Simulation summary

Cs2CeBr6 in Fm-3m, element: Cs by PBEsol, harmonic -> frequency of the lowest optical phonon at the zone's centre by PBEsol (negative if imaginary) 16 cm⁻¹, highest phonon at Γ without the LO shift by PBEsol 203 cm⁻¹, lowest phonon among the waves that double the cell (negative if imaginary) by PBEsol 18 cm⁻¹, most imaginary phonon (negative, or 0 if there is none) by PBEsol 0 cm⁻¹, top of the phonon spectrum by PBEsol 220 cm⁻¹, mean phonon frequency by PBEsol 77 cm⁻¹
Cs2KSb in F-43m, element: K by PBEsol, harmonic -> frequency of the lowest optical phonon at the zone's centre by PBEsol (negative if imaginary) 46 cm⁻¹, highest phonon at Γ without the LO shift by PBEsol 94 cm⁻¹, lowest phonon among the waves that double the cell (negative if imaginary) by PBEsol -2 cm⁻¹, top of the phonon spectrum by PBEsol 106 cm⁻¹
cesium hexachloroprotactinate(IV) (Cs2PaCl6) in Fm-3m, element: Cs by PBEsol, harmonic -> frequency of the lowest optical phonon at the zone's centre by PBEsol (negative if imaginary) 20 cm⁻¹, highest phonon at Γ without the LO shift by PBEsol 301 cm⁻¹, lowest phonon among the waves that double the cell (negative if imaginary) by PBEsol 19 cm⁻¹, most imaginary phonon (negative, or 0 if there is none) by PBEsol 0 cm⁻¹, top of the phonon spectrum by PBEsol 301 cm⁻¹, mean phonon frequency by PBEsol 110 cm⁻¹
K4OBr2 in I4/mmm, element: K by PBEsol, harmonic -> frequency of the lowest optical phonon at the zone's centre by PBEsol (negative if imaginary) 45 cm⁻¹, highest phonon at Γ without the LO shift by PBEsol 282 cm⁻¹, lowest phonon among the waves that double the cell (negative if imaginary) by PBEsol 10 cm⁻¹, most imaginary phonon (negative, or 0 if there is none) by PBEsol 0 cm⁻¹, top of the phonon spectrum by PBEsol 333 cm⁻¹, mean phonon frequency by PBEsol 115 cm⁻¹
cesium zirconium iodide (Cs2ZrI6) in Fm-3m, element: Cs by PBEsol, harmonic -> frequency of the lowest optical phonon at the zone's centre by PBEsol (negative if imaginary) 13 cm⁻¹, highest phonon at Γ without the LO shift by PBEsol 180 cm⁻¹, lowest phonon among the waves that double the cell (negative if imaginary) by PBEsol 15 cm⁻¹, most imaginary phonon (negative, or 0 if there is none) by PBEsol 0 cm⁻¹, top of the phonon spectrum by PBEsol 207 cm⁻¹, mean phonon frequency by PBEsol 68 cm⁻¹
Ba3N in P6_3/mcm, element: Ba by PBEsol, harmonic -> frequency of the lowest optical phonon at the zone's centre by PBEsol (negative if imaginary) 45 cm⁻¹, highest phonon at Γ without the LO shift by PBEsol 383 cm⁻¹, lowest phonon among the waves that double the cell (negative if imaginary) by PBEsol 12 cm⁻¹, most imaginary phonon (negative, or 0 if there is none) by PBEsol 0 cm⁻¹, top of the phonon spectrum by PBEsol 391 cm⁻¹, mean phonon frequency by PBEsol 117 cm⁻¹
CsCuS in Cmcm, element: Cu by PBEsol, harmonic -> frequency of the lowest optical phonon at the zone's centre by PBEsol (negative if imaginary) 32 cm⁻¹, highest phonon at Γ without the LO shift by PBEsol 425 cm⁻¹, lowest phonon among the waves that double the cell (negative if imaginary) by PBEsol -16 cm⁻¹, most imaginary phonon (negative, or 0 if there is none) by PBEsol -16 cm⁻¹, top of the phonon spectrum by PBEsol 433 cm⁻¹
K4OI2 in I4/mmm, element: K by PBEsol, harmonic -> frequency of the lowest optical phonon at the zone's centre by PBEsol (negative if imaginary) 41 cm⁻¹, highest phonon at Γ without the LO shift by PBEsol 280 cm⁻¹, lowest phonon among the waves that double the cell (negative if imaginary) by PBEsol 15 cm⁻¹, most imaginary phonon (negative, or 0 if there is none) by PBEsol 0 cm⁻¹, top of the phonon spectrum by PBEsol 325 cm⁻¹, mean phonon frequency by PBEsol 111 cm⁻¹